{"formula": "the gas-phase dissociative electron attachment e⁻ + Si(OH)(OMe)2 → Si(OMe)2 + OH⁻", "xc": "PBE0-D3(BJ)//ωB97X-D3(BJ)", "remark": "not checked against measurements", "minimum energy thermochemically required for the reaction at 0 K [eV]": 1.82}
{"formula": "gas-phase ion-pair formation e⁻ + n-C3F7 → C2F4⁺ + CF3⁻ + e⁻", "case": "parent molecule: heptafluoropropyl radical", "xc": "B2GP-PLYP-D3(BJ)//ωB97X-D3(BJ)", "remark": "not checked against measurements", "minimum energy thermochemically required for the reaction at 0 K [eV]": 9.94}
{"formula": "gas-phase dissociative electron attachment e⁻ + Si(SiMe3)F2 → Si(SiMe3)F + F⁻", "xc": "CCSD(T)//ωB97X-D3(BJ)", "remark": "not checked against measurements", "minimum energy thermochemically required for the reaction at 0 K [eV]": 2.20}
{"formula": "capture of a free electron by vapor-phase CoH(CO)2 with dissociation to CoH(CO)⁻ + CO", "xc": "ωB97M-V//ωB97X-D3(BJ)", "remark": "not checked against measurements; the double hybrid and the other functionals disagree; spin-contaminated", "minimum energy thermochemically required for the reaction at 0 K [eV]": -0.22}
{"formula": "gas-phase ion-pair formation e⁻ + AlH2(nBu) → AlH(nBu)⁺ + H⁻ + e⁻", "xc": "ωB97M-V//ωB97X-D3(BJ)", "remark": "not checked against measurements", "minimum energy thermochemically required for the reaction at 0 K [eV]": 8.73}
{"formula": "gas-phase dissociative ionization e⁻ + BF3(py) → BF2(py) + F⁺ + 2 e⁻", "case": "py: pyridine", "xc": "PBE0-D3(BJ)//ωB97X-D3(BJ)", "remark": "not checked against measurements", "minimum energy thermochemically required for the reaction at 0 K [eV]": 22.98}
{"formula": "Cl-loss channel forming RuCl3⁻ in DEA to gaseous RuCl4", "xc": "CCSD(T)//ωB97X-D3(BJ)", "remark": "not checked against measurements; a large triples correction; a ground state's spin is unsure", "minimum energy thermochemically required for the reaction at 0 K [eV]": -1.42}
{"formula": "the gas-phase ion-pair formation e⁻ + AlMe2(SiCl3) → AlMe2⁺ + SiCl3⁻ + e⁻", "xc": "ωB97M-V//ωB97X-D3(BJ)", "remark": "not checked against measurements", "minimum energy thermochemically required for the reaction at 0 K [eV]": 6.25}
{"formula": "dissociative electron attachment to gas-phase C2H3 yielding H⁻ and CH2C", "case": "parent molecule: vinyl radical", "xc": "B2GP-PLYP-D3(BJ)//ωB97X-D3(BJ)", "remark": "not checked against measurements", "minimum energy thermochemically required for the reaction at 0 K [eV]": 2.87}
{"formula": "gas-phase dissociative ionization e⁻ + TiF4(OMe2) → TiF3(OMe2)⁺ + F + 2 e⁻", "xc": "r2SCAN-D4//ωB97X-D3(BJ)", "remark": "not checked against measurements", "minimum energy thermochemically required for the reaction at 0 K [eV]": 12.42}
{"formula": "gas-phase ion-pair formation e⁻ + GeH2MeCl → GeHMeCl⁺ + H⁻ + e⁻", "xc": "PBE0-D3(BJ)//ωB97X-D3(BJ)", "remark": "not checked against measurements", "minimum energy thermochemically required for the reaction at 0 K [eV]": 10.22}
{"formula": "the gas-phase dissociative electron attachment e⁻ + TeBr4 → TeBr3⁻ + Br", "xc": "r2SCAN-D4//ωB97X-D3(BJ)", "remark": "not checked against measurements", "minimum energy thermochemically required for the reaction at 0 K [eV]": -1.74}
{"formula": "gas-phase electron-impact dissociative ionization e + TeOF2 → TeF2⁺ + O + 2e", "xc": "PBE0-D3(BJ)//ωB97X-D3(BJ)", "remark": "not checked against measurements", "minimum energy thermochemically required for the reaction at 0 K [eV]": 13.45}
{"formula": "gas-phase electron-impact dissociative ionization WCl5(C2H4) + e⁻ → C2H4⁺ + WCl5 + 2e⁻", "xc": "PBE0-D3(BJ)//ωB97X-D3(BJ)", "remark": "not checked against measurements", "minimum energy thermochemically required for the reaction at 0 K [eV]": 10.57}
{"formula": "the gas-phase dissociative ionization e⁻ + PMe2(iPr) → PMe(iPr)⁺ + CH3 + 2 e⁻", "xc": "r2SCAN-D4//ωB97X-D3(BJ)", "remark": "not checked against measurements", "minimum energy thermochemically required for the reaction at 0 K [eV]": 10.24}
{"formula": "the gas-phase dissociative ionization e⁻ + C2F5COF → CF3CFCFO⁺ + F + 2 e⁻", "case": "parent molecule: pentafluoropropionyl fluoride", "xc": "ωB97M-V//ωB97X-D3(BJ)", "minimum energy thermochemically required for the reaction at 0 K [eV]": 14.82}
{"formula": "gas-phase dissociative electron attachment e⁻ + 1,2,4,5-C6H2F4 → C6HF4⁻ (SMILES Fc1[c]c(F)c(F)cc1F) + H", "case": "parent molecule: 1,2,4,5-tetrafluorobenzene", "xc": "r2SCAN-D4//ωB97X-D3(BJ)", "remark": "not checked against measurements", "minimum energy thermochemically required for the reaction at 0 K [eV]": 2.03}
{"formula": "gas-phase dissociative ionization e⁻ + Fe(CO)3(NCMe) → Fe(CO)3⁺ + MeCN + 2 e⁻", "case": "NCMe: acetonitrile", "xc": "r2SCAN-D4//ωB97X-D3(BJ)", "remark": "not checked against measurements", "minimum energy thermochemically required for the reaction at 0 K [eV]": 9.24}
{"formula": "the gas-phase ion-pair formation e⁻ + GeHMe → GeH⁺ + CH3⁻ + e⁻", "xc": "PBE0-D3(BJ)//ωB97X-D3(BJ)", "remark": "not checked against measurements", "minimum energy thermochemically required for the reaction at 0 K [eV]": 10.56}
{"formula": "dipolar dissociation (DD) channel e⁻ + ZnCl(O2CH) → Cl⁻ + [Zn(O2CH)]⁺ + e⁻ (gas phase)", "xc": "ωB97M-V//ωB97X-D3(BJ)", "remark": "not checked against measurements", "minimum energy thermochemically required for the reaction at 0 K [eV]": 9.08}
{"formula": "gas-phase ion-pair formation e⁻ + GeEtCl2 → GeCl2⁻ + C2H5⁺ + e⁻", "xc": "PBE0-D3(BJ)//ωB97X-D3(BJ)", "remark": "not checked against measurements", "minimum energy thermochemically required for the reaction at 0 K [eV]": 7.88}
{"formula": "the gas-phase dissociative ionization e⁻ + MoCl(CO)4 → Mo(CO)4 + Cl⁺ + 2 e⁻", "xc": "r2SCAN-D4//ωB97X-D3(BJ)", "remark": "not checked against measurements", "minimum energy thermochemically required for the reaction at 0 K [eV]": 16.12}
{"formula": "gas-phase ion-pair formation e⁻ + SiBr(OMe)2 → SiBr(OMe)⁻ + OCH3⁺ (rearranged) + e⁻", "xc": "ωB97M-V//ωB97X-D3(BJ)", "remark": "not checked against measurements", "minimum energy thermochemically required for the reaction at 0 K [eV]": 9.36}
{"formula": "the gas-phase dissociative electron attachment e⁻ + V(SH)4 → V(SH)3 + SH⁻", "xc": "B2GP-PLYP-D3(BJ)//ωB97X-D3(BJ)", "remark": "not checked against measurements", "minimum energy thermochemically required for the reaction at 0 K [eV]": 0.89}